First-principles data

Formula	Space group	Case	Functional	Remark	Result
orthorhombic Si$_{2}$CN$_{4}$	Aea2, no. 41	Mg$_{C}$ center, Δμ_Mg = -3.01 eV, Δμ_C = 0 eV, relative to the elemental phases	r2SCAN with HSE06 band edges	the host itself is unstable; the chemical potentials are unsure; not converged with the cell's size; not checked against measurements	formation energy with Fermi level at valence band top (charge +2) 1.80 eV; formation energy with Fermi level at valence band top (charge +1) 3.92 eV; formation energy with Fermi level at valence band top (charge -1) 8.86 eV; formation energy with Fermi level at valence band top (charge -2) 12.36 eV
amorphous In-Zn mixed oxide with a molar In-to-Zn ratio of 1:3	-	Zn atom (bonded to 5 O at 2.04 to 2.12 Å), quenched structure 7, no defects	LAK on r2SCAN geometries	such values missed their lab check; a learned potential made the glass	quadrupole coupling C_Q of ⁶⁷Zn 11.9 MHz
gaseous YCl(OtBu)	-	name: (tert-butoxo)chloroyttrium	ωB97M-V//ωB97X-D3(BJ)	not checked against measurements	adiabatic electron affinity 1.15 eV
NH2 adsorbed on bare TaC(100)	-	coverage 0.78 per nm², intact	RPBE	-	shortest bond from adsorbate N to surface Ta 2.03 Å
HfSiO4	I41/amd	Pt on Si's site	r2SCAN with HSE06 band edges	a further charge may be stable	highest stable charge 2 e; lowest stable charge -4 e
Bi4 cluster on freestanding monolayer MoS$_{2}$ with one in 16 top S atoms missing	-	lowest-energy isomer identified, without surface reaction	r2SCAN+rVV10 in VASP	this method missed its lab check	binding energy per atom against free atoms (positive if bound) 2.26 eV
cubic Fe	Im$\bar{3}$m, no. 229	under uniaxial tension along [110], all other stress components relaxed	GGA-PBEsol	-	distance between the Fe-Fe neighbours that the load stretches most (at 12.5% tensile strain) 2.589 Å
h-BN	-	C$_{N}$–C$_{N}$ pair, at the measured lattice, charge -1, spin 1/2, about C2v symmetry, nucleus: N with 3 B at 1.43 to 1.46 Å, 2.53 Å from the atom with the most spin, mean of 2 alike	HSE	-	isotropic ¹⁴N hyperfine coupling a 0.73 MHz; axial ¹⁴N hyperfine coupling b (A∥ = a + 2b) 1.13 MHz; quadrupole coupling eQVzz/h of ¹⁴N -0.42 MHz; field-gradient asymmetry η 0.29; net spin on the atom (in its Voronoi cell) 0.021 electrons; net p spin on the atom (in its PAW sphere) 0.015 electrons
gas-phase ion-pair formation e⁻ + InCl2(NMe2) → InCl2⁻ + NMe2⁺ (rearranged) + e⁻	-	-	ωB97M-V//ωB97X-D3(BJ)	not checked against measurements	thermochemical threshold energy at 0 K 4.82 eV
NiSi	Pnma	C-H pair (C off-centre on a vacant Ni site and interstitial H), MnP type structure, 96-site supercell, 3.95 Å apart, sharing no host neighbours, C beside 4 Si and 1 Ni, H beside 3 Ni and 1 Si	PBEsol on rescaled r2SCAN geometries	not checked against measurements; may include binding to the vacancy beside C; the interaction reaches far, so further shells and periodic images may matter	binding energy (positive if they attract) 0.110 eV
polar Pca2₁ HfO$_{2}$ containing La on 6.25% of cation sites together with compensating O-site vacancies on 1.56% of O sites	-	(111) film, +3% biaxial strain, Hf$_{30}$La$_{2}$O$_{63}$ SQS cell, single domain, axis 1 = long axis, axis 3 ∥ P (fluorite reference)	GGA-PBEsol	not checked against measurements	piezoelectric constant d33,f of a clamped film (along its normal) 0.28 pm/V
freestanding ZrO$_{2}$ membrane with (001) faces and 6 cation layers, derived from the antipolar orthorhombic Pbca polymorph	-	indexed using lattice constants 10.1 × 5.3 × 5.1 Å, uncoated, 1 V_O and 1 Zr-site Sr per lateral cell of 53 Å², dopants confined to the outermost cation plane	r2SCAN+rVV10	not checked against measurements	solution energy (taking up rock-salt SrO and giving off monoclinic ZrO2) -1.169 eV per Sr; change on doping in the vacuum-level step (face near the dopants minus far face) -0.61 eV
the reaction MoCl5* + SiCl3* → MoCl4* + SiCl4* on Si-terminated hexagonal MoSi2(10-11)	-	-	RPBE//rev-vdW-DF2	this method puts whole depositions too far uphill; the surface itself rearranges	reaction energy (each species adsorbed separately) -0.38 eV
cubic SiC	F$\bar{4}$3m, no. 216	(110) biaxial tension, equal in-plane strains, zero out-of-plane normal stress	RPBE	not checked against measurements	ideal biaxial strength (first peak of the true stress) 41.1 GPa; engineering biaxial strain at the peak stress 16 %
cubic InP	F$\bar{4}$3m, no. 216	P vacancy at the P-core Lomer dislocation, Burgers vector 1/2⟨110⟩, line along ⟨110⟩, glide plane (001), core structure: 5/7 ring, one defect per 16.7 Å of line	HSE06 on r2SCAN geometries	not checked against measurements; the crystal between the cell's cores is strongly sheared	most stable charge state (at the core, Fermi level at mid-gap) 1 e; most stable charge state (in the bulk, Fermi level at mid-gap) 1 e; transition level above the bulk valence band (+3/+1, in the bulk) 0.28 eV; transition level above the bulk valence band (+1/-1, in the bulk) 1.07 eV
ordered Hf$_{0.5}$Zr$_{0.5}$O$_{2}$	Pc, no. 7	V$_{O}$–Ta$_{Hf}$ pair, polar orthorhombic phase, Hf and Zr in alternate (001) planes, charge -1, on the O site with 2 Hf at 2.12 to 2.24 Å and 2 Zr at 2.15 to 2.26 Å, atom: Ta with 6 O at 1.96 to 2.63 Å, part of the defect	PBEsol ΔSCF on r2SCAN geometries	such values missed their lab check, which had only other elements; the frozen core may make Ta's shifts 10 to 20% too large	core-level Ta 4f binding-energy shift (relative to Ta on Hf's site at charge +1) -2.57 eV
Hf$_{0.5}$Zr$_{0.5}$O$_{2}$ (orthorhombic, (100) orientation) on SiO$_{2}$ (amorphous)	-	Zr atom (bonded to 6 O at 2.07 to 2.59 Å; 2.0 Å from the defect's centre; 6.1 Å into the orthorhombic Hf0.5Zr0.5O2 from the interface) at an O vacancy (charge -2; 4.5 Å into the orthorhombic Hf0.5Zr0.5O2 from the interface) in a stack	HSE06 ΔSCF	atoms' shifts narrowly missed their lab check; one small model of the interface; the alloy is an ordered stand-in	core-level Zr 3d binding-energy shift (relative to the same atom without the defect) -2.62 eV
Al(N(CH3)2)(iPr-amd) adsorbed on Al-terminated NiAl(100)	-	iPr-amd: N,N'-diisopropylacetamidinate	rev-vdW-DF2	this method missed its lab check	formation energy (against Al(s), CH4(g), NH3(g) and H2(g)) 4.82 eV
cubic Mo	Im$\bar{3}$m, no. 229	substitutional-interstitial Cu-B pair (Cu on the Mo site), supercell with 108 lattice sites	PBEsol on rescaled r2SCAN geometries	not checked against measurements; the interaction reaches far, so further shells and periodic images may matter; only an order of magnitude, with no vibrational entropy	log10 of the equilibrium pairing constant (the pairs' concentration over the product of the lone atoms', all per host atom, in dilute solution at 100 °C) 14.5; log10 of the equilibrium pairing constant (the pairs' concentration over the product of the lone atoms', all per host atom, in dilute solution at 400 °C) 8.2
antiparallel bilayer of GaSe-type AlTe in AbbA CbbC stacking	-	bottom-up stacking notation, uppercase anions	optB86b-vdW	not checked against measurements; sensitive to the choice of valence shells	energy relative to AbbA BaaB stacking -0.46 meV per unit cell; interlayer spacing between the facing atomic planes 3.457 Å
F_S in free-standing puckered monolayer SnS	-	-	HSE	such sites, shapes and spins missed their lab check	net spin moment (charge -1) 0.0 μB; distance from the F atom to its nearest neighbour, Sn (charge -1) 2.16 Å; Bader charge of the F atom (charge -1) -0.84 e; net spin moment (charge -2) 1 μB; distance from the F atom to its nearest neighbour, Sn (charge -2) 2.25 Å; height of the F atom above the sheet's outer atomic plane (charge -2) 0.12 Å
transition state of the gas-phase oxidative addition Cu(hfac) + CH3OH → CuH(CH3O)(hfac)	-	singlet path; hfac: hexafluoroacetylacetonate	ωB97X-D3(BJ)	-	magnitude of the imaginary frequency 38 cm-1; total Hirshfeld charge on the first reactant's atoms 0.22 e
amorphous indium gallium zinc oxide with an atomic ratio of In:Ga:Zn = 1:2:1	-	O atom (bonded to 2 Ga and 2 Zn; 3.07 Å from the defect) at interstitial H (charge +1; as a hydroxyl; nearest metals Ga at 2.4 Å, Ga at 2.4 Å, Zn at 2.6 Å, Zn at 2.7 Å and In at 2.8 Å)	r²SCAN	not checked against measurements; a learned potential made the glass; without the cell's charged background, about 0.2 eV higher per unit of positive charge; with the core hole its sign may differ	initial-state O 1s binding-energy shift (relative to its element's mean in the defect-free film) 0.81 eV; initial-state O 1s binding-energy shift (relative to the same atom without the defect) 0.00 eV
O vacancy near the SiO$_{2}$/polar-Al$_{0.25}$Ga$_{0.75}$N interfaces	-	5.8 Å deep in a-SiO$_{2}$ on N-face Al$_{0.25}$Ga$_{0.75}$N (000$\bar{1}$), interface 2, 2 Si neighbours, Fermi level at the Al$_{0.25}$Ga$_{0.75}$N valence-band maximum, chemical potential from the O$_{2}$ molecule	r²SCAN	one site in one model; a nearby site is lower; a lower state of another sort isn't counted; not converged with the cell's size; not checked against measurements	formation energy (charge +2) 4.06 eV